Calculated properties

Experiment gives CuCr2Se4 (Fd-3m) an ordered moment of 2.3179 μB (spinel, for Cr, 298 K, B site). spinel CuCr2Se4 was studied in DFT-LDA, where its density of electronic states g(E) within roughly 0.4 eV on either side of the Fermi level equals 0.377 states/eV per atom, its near-E_F spin polarization equals 63.47 % and its maximum local spin moment equals 2.482 μB.
Within r²SCAN, a neutral Te antisite on the Bi site in PtBiTe in P2_13, #198 (24-site supercell) is found to have a density of electronic states g(E) within roughly 0.4 eV on either side of the Fermi level of 0.463 states/eV per atom.
WSiC2 in P-4m2, #115 was studied in GGA-PBEsol, where its density of electronic states g(E) within roughly 0.4 eV on either side of the Fermi level equals 0.614 states/eV per atom.
Within DFT-LDA, Pd substituting for Ag (6-fold site) in Sr2Ag5Zn5 in P6mm, #183 (doped with 20% palladium) (remark: doubtful) is found to have a density of electronic states g(E) within roughly 0.4 eV on either side of the Fermi level of 0.476 states/eV per atom.
A neutral Nb vacancy in TiTa2NbC4 in P2/m (32-atom cell) was studied in rev-vdW-DF2, where its density of electronic states g(E) within roughly 0.4 eV on either side of the Fermi level equals 0.271 states/eV per atom.
Within rSCAN, AlIn5N2As3Sb in P1, #1 is found to have a density of electronic states g(E) within roughly 0.4 eV on either side of the Fermi level of 0.079 states/eV per atom.
Within DFT-LDA, Ag3CuAu2In2 in Pmm2, #25 is found to have a density of electronic states g(E) within roughly 0.4 eV on either side of the Fermi level of 0.272 states/eV per atom.
Within AM05, a neutral vacancy on the Sb sublattice (4-fold site) in LaPd2Sb2 in P4/nmm, #129 (30-site supercell) is found to have a density of electronic states g(E) within roughly 0.4 eV on either side of the Fermi level of 0.455 states/eV per atom.
Sb substituting for Sn in L12 lanthanum tristannide (sublattice concentration 1/24) was studied in WC, where its density of electronic states g(E) within roughly 0.4 eV on either side of the Fermi level equals 0.577 states/eV per atom.
Within r2SCAN+rVV10, a neutral vacancy on the P sublattice in CaCuP in P6_3/mmc, #194 (24-site supercell) is found to have a density of electronic states g(E) within roughly 0.4 eV on either side of the Fermi level of 0.292 states/eV per atom.
Within PBE+D3(BJ), As substituting for Se (site 2 of 3) in SnPt2Se6 in P-3m1, #164 (sublattice concentration 1/24) is found to have a density of electronic states g(E) within roughly 0.4 eV on either side of the Fermi level of 0.212 states/eV per atom.
Within GGA-PBEsol, a neutral Si vacancy (site 1 of 2) in VSiC2 in P3m1 (32-atom cell) (remark: doubtful: the average over energy may be far from the value at the Fermi level itself, and can even change the other way) is found to have a density of electronic states g(E) within roughly 0.4 eV on either side of the Fermi level of 0.508 states/eV per atom.
Within GGA-PBEsol, neutral interstitial N in NaAg2 in Fd-3m, #227 (24-site supercell) is found to have a density of electronic states g(E) within roughly 0.4 eV on either side of the Fermi level of 0.280 states/eV per atom.
NiAl (nickel monoaluminide) in Cmmm, #65 ((110) biaxial strain, ε_∥ = -2%) was studied in r²SCAN, where its density of electronic states g(E) within roughly 0.4 eV on either side of the Fermi level equals 0.411 states/eV per atom.
A neutral vacancy on the Pt sublattice in Cu3Pt in Pm-3m, #221 (32-site supercell) was studied in GGA-PBEsol, where its density of electronic states g(E) within roughly 0.4 eV on either side of the Fermi level equals 0.401 states/eV per atom.
Within r²SCAN, a 2D sheet of ZrTaSnSe6 is found to have a density of electronic states g(E) within roughly 0.4 eV on either side of the Fermi level of 0.255 states/eV per atom.
Li substituting for Cu (site 5 of 6) in Cu15Al4 in P4/mmm, #123 (doped with 6.67% lithium) was studied in r²SCAN, where its density of electronic states g(E) within roughly 0.4 eV on either side of the Fermi level equals 0.293 states/eV per atom.
Within DFT-LDA, Cd substituting for In (next to 3 As and 3 P) in In3P2As in P-3m1, #164 (doped with 8.33% cadmium) is found to have a density of electronic states g(E) within roughly 0.4 eV on either side of the Fermi level of 0.483 states/eV per atom.
Within optB88-vdW, TaNbW2Se8 in Pmm2, #25 is found to have a density of electronic states g(E) within roughly 0.4 eV on either side of the Fermi level of 0.384 states/eV per atom.
Within GGA-PBEsol, a neutral vacancy on the C sublattice (next to 1 Mo and 3 Si) in MoSiC2 in P6_3mc, #186 (32-site supercell) is found to have a density of electronic states g(E) within roughly 0.4 eV on either side of the Fermi level of 0.482 states/eV per atom.
Within GGA-PBEsol, a neutral vacancy on the C sublattice in CSi5 in P-6m2, #187 (36-site supercell) (remark: doubtful: a label or description may not fit the structure that was computed) is found to have a density of electronic states g(E) within roughly 0.4 eV on either side of the Fermi level of 0.225 states/eV per atom.
WO2 (tungsten dioxide) in P2_1/c, #14 was studied in vdW-DF-cx, where its density of electronic states g(E) within roughly 0.4 eV on either side of the Fermi level equals 0.211 states/eV per atom.
A neutral Si antisite on the Ni site (site 1 of 3) in Ni3IrSi4 in Pm, #6 (32-site supercell) was studied in GGA-PBEsol, where its density of electronic states g(E) within roughly 0.4 eV on either side of the Fermi level equals 0.306 states/eV per atom.
Within r²SCAN, a neutral vacancy on the Sn sublattice in BaCdSnH2 in P3m1, #156 (40-site supercell) is found to have a density of electronic states g(E) within roughly 0.4 eV on either side of the Fermi level of 0.082 states/eV per atom.